Computed values

When the etch step (*CH2)2(*O)SiF + HF(g) → (*CH2)2SiF2 + *OH (HF breaking the Si-O back bond; CH2 in place of two of the site's O neighbours) on single-silanol-terminated (101) surface of α-cristobalite SiO2 with a hydroxyl density of 4.9 nm⁻² (1.63 nm² cell) is calculated with rev-vdW-DF2//r2SCAN+rVV10 (remark: r2SCAN+rVV10 missed its lab check on barriers), the activation barrier (from the adsorbed state) is 1.73 eV, the transition-state energy (relative to the separated reactants) is 1.09 eV and the reverse barrier is 1.22 eV. We ran r2SCAN+rVV10 on the reaction Cl* + H* → HCl(g) (recombinative desorption) at two neighbouring rebonded atoms at a step's foot (Si-Cl and Si-H) on otherwise clean Si(001)-(2×1) with rebonded SB step edges (4.73 nm² cell) (remark: this method missed its lab check on barriers; a structure isn't fully relaxed; no saddle was found; other bonds change too; the steps were kept buckled, though a level form with spins is lower in some methods) and found that its activation barrier is 3.14 eV.